DFT results

Q: What does r²SCAN give for a (110) slab of Al3CuRu (I4mm, #107) (6.6 Å film)?
A: The surface energy is 1.39 J/m².

Task: estimate the rev-vdW-DF2 result for the neutral point defect As_Ga in ordered Ga0.5Al0.5As0.5Sb0.5 (P-4m2, #115) (32-atom cell).
Answer: calculated gap between filled and empty levels 0.000 eV

Task: estimate the HSE result for BiCa4N2SbZn2 (Pm, #6).
Answer: hole mass (harmonic mean over directions) 0.158 m_e and energy of mixing from Ca2ZnNBi and Ca2ZnNSb in the P21/m structure 1.177 meV/atom

Q: What does PET-OMat-S (machine-learned potential) give for Sc substituting for Y in YIrZn (P31m) (1 in 9)?
A: The substitution energy is 0.18 eV.

Task: estimate the GGA-PBEsol result for the neutral point defect V_Ti in Ni7Ti (Fm-3m, #225) (32-atom cell).
Answer: density of states within about 0.4 eV of the Fermi level 1.418 states/eV per atom, spin polarisation near the Fermi level -28.12 %, net spin moment of the cell 8.021 μB and largest spin moment on one atom 0.392 μB

Q: What does MS-B86bl give for AlCNZr3 (P-3m1, #164)?
A: The density of states within about 0.4 eV of the Fermi level is 0.371 states/eV per atom.

Q: What does PBE0 give for Ca2In4O7N (Cm) (close pair)?
A: The calculated gap between filled and empty levels is 2.183 eV.

Q: What does HSE12s give for the point defect N_O in O6PtRa2Sc (Fm-3m, #225) (1 in 24) (remark: doubtful: the cells may be in different spin or electronic states, so their differences needn't come from the stated change)?
A: The density of states within about 0.4 eV of the Fermi level is 0.419 states/eV per atom.

Task: estimate the GGA-PBEsol result for Hf2N3V (P-3m1, #164) (remark: doubtful).
Answer: density of states within about 0.4 eV of the Fermi level 0.535 states/eV per atom

Q: What does GGA-PBEsol give for YNi2Zn4 (I4/mmm)?
A: The energy of formation is -0.30 eV per atom.

Task: estimate the r²SCAN result for a (11-20) slab of ordered In0.5Ga0.5P0.5Sb0.5 (P3m1, #156) (8.4 Å film) (remark: doubtful: it includes the strain energy of another functional's geometry).
Answer: surface energy 0.23 J/m²

Task: estimate the r²SCAN result for a (001) slab of Ag2Cu7 (Immm, #71) (12.5 Å film) (remark: doubtful).
Answer: density of states within about 0.2 eV of the Fermi level 0.330 states/eV per atom

Task: estimate the GGA-PBEsol result for a (101) slab of scheelite-type calcium tungstate (14.2 Å film).
Answer: surface energy 0.62 J/m²

Task: estimate the MACE-MPA-0 (machine-learned potential) result for Al3PtTi2 (P6_3/mmc, #194).
Answer: lowest optical phonon at the zone centre (negative if imaginary) 60.18 cm⁻¹

Q: What does r²SCAN give for the neutral point defect Co_Fe in CoFe3Ta2 (R-3m, #166) (24-atom cell, from the pure elements)?
A: The defect formation energy is -0.06 eV.

Q: What does HISS give for Cl6MgMn2 (C2/m, #12) (remark: not the ground state)?
A: The largest spin moment on one atom is 4.643 μB.

Q: What does LDA give for Cl substituting for S in RhSbS (P213) (12.5% Cl)?
A: The calculated widest gap near the Fermi level is 0.614 eV and the calculated gap between filled and empty levels is 0.000 eV.

Q: What does GGA-PBEsol give for the neutral point defect S_Se (next to 1 Hg and 3 Zn) in ordered Hg0.25Zn0.75S0.25Se0.75 (P1, #1) (32-atom cell, from the pure elements)?
A: The defect formation energy is -0.17 eV.

Task: estimate the GGA-PBEsol result for the point defect I_Te (site 1 of 3) in a sheet of Ta2Te3 (1 in 18).
Answer: substitution energy 0.32 eV

Q: What does optB86b-vdW give for the neutral point defect V_Ta in CoSiTa4 (I422, #97) (24-atom cell)?
A: The density of states within about 0.4 eV of the Fermi level is 0.893 states/eV per atom.

Q: What does HSE give for a (110) slab of CrTa4W (P4/mmm, #123) (9.0 Å film)?
A: The density of states within about 0.2 eV of the Fermi level is 0.643 states/eV per atom.

Task: estimate the r2SCAN+SOC result for a neutral Ta-on-Nb antisite (site 3 of 3) in Hf4TaNb3N8 (Pm) (32-atom cell, from the pure elements) (remark: doubtful: it includes the strain energy of another functional's geometry).
Answer: defect formation energy 0.16 eV

Q: What does r2SCAN+D3(BJ)-ATM+SOC give for the (001) surface of KGaH2 (Cmcm) (9.0 Å film)?
A: The electron affinity is 2.28 eV.

Task: estimate the HSE result for ordered Mg0.5Cd0.5TiN2 (Pc, #7).
Answer: volume 13.1 Å³ per atom

Q: What does HSE give for a (101) slab of Hf4NiSn (P4/mcc, #124) (6.3 Å film) (remark: doubtful: it includes the strain energy of another functional's geometry)?
A: The surface energy is 1.67 J/m².

Q: What does r²SCAN give for the (100) surface of SrPdP (I41md) (6.3 Å film)?
A: The surface energy is 1.15 J/m².

Task: estimate the SG4 result for a (110) slab of Al5PdRh4 (P4/mmm, #123) (4.2 Å film).
Answer: density of states within about 0.2 eV of the Fermi level 0.616 states/eV per atom

Task: estimate the r²SCAN result for the point defect Nb_As in tantalum arsenide (I4_1md, #109) (1 in 18).
Answer: substitution energy 4.02 eV

Q: What does optB86b-vdW give for a (001)-oriented film of AuNi (about 14 Å thick, with Pd for the outermost Au)?
A: The work function is 5.06 eV.

Q: What does DD-RSH-CAM give for the neutral point defect Sb_Cd in BaCaCdSb2 (Cmc2_1, #36) (30-atom cell)?
A: The calculated widest gap near the Fermi level is 0.295 eV, the calculated gap between filled and empty levels is 0.295 eV, the net spin moment of the cell is 1 μB and the largest spin moment on one atom is 0.147 μB.

Task: estimate the GGA-PBEsol result for the neutral point defect Ag_i in Ag6Sn5 (C2/c, #15) (44-atom cell, Sn-rich).
Answer: defect formation energy 0.00 eV

Task: estimate the GGA-PBEsol result for a neutral Cu vacancy in a sheet of CuGeO3 (30-atom cell) (remark: not the ground state; doubtful).
Answer: electron affinity 6.76 eV